Compound & Space group & System & Theory & Remark & Result \\
\hline
amorphous Al$_2$O$_3$ sandwiched between Mo(110) electrodes with 6.2 additional O atoms/nm² & - & Mo atom (bonded to 3 O at 2.18 to 2.40 Å and 7 Mo at 2.63 to 3.29 Å; 3.1 Å from the defect's centre; in the electrode's outer plane) at La on Mo's site (0.6 Å outside the electrode's outer plane) in a stack & PBEsol ΔSCF on r2SCAN geometries & atoms' shifts narrowly missed their lab check; one small model of the interface; the stack has a lower, rebuilt form & core-level Mo 3d binding-energy shift (relative to the same atom without the defect) -0.16 eV; initial-state part of the Mo 3d shift (relative to the same atom without the defect) -0.15 eV; final-state (screening) part of the Mo 3d shift (relative to the same atom without the defect) -0.01 eV \\
amorphous SiO$_2$ film on a monolayer of MoS$_2$ & - & Mo atom (bonded to 1 F at 2.19 Å and 5 S at 2.37 to 2.38 Å; bonded to the added F; 3.0 Å into the monolayer MoS2 from the other interface) at an S vacancy with added 2 F (charge +2; 1.2 Å into the monolayer MoS2 from the interface) in a stack & PBEsol ΔSCF on HSE06+D3(BJ) geometries & atoms' shifts narrowly missed their lab check; one small model of the interface; a final state kept from drawing electrons into an empty level & core-level Mo 3d binding-energy shift (relative to the same atom without the defect) 1.15 eV; initial-state part of the Mo 3d shift (relative to the same atom without the defect) 1.25 eV; final-state (screening) part of the Mo 3d shift (relative to the same atom without the defect) -0.10 eV \\
2H-MoS2 & P63/mmc & C on S's site next to Re on Mo's site, 2H polytype, at the measured lattice, charge -1, atom: Mo with 1 C at 2.05 Å and 5 S at 2.41 to 2.42 Å, 2.1 Å from the defect & r2SCAN ΔSCF & such values missed their lab check, which had only other elements & core-level Mo 3d binding-energy shift (relative to the perfect crystal) -0.57 eV; initial-state part of the Mo 3d shift (relative to the perfect crystal) -0.61 eV; final-state (screening) part of the Mo 3d shift (relative to the perfect crystal) 0.04 eV \\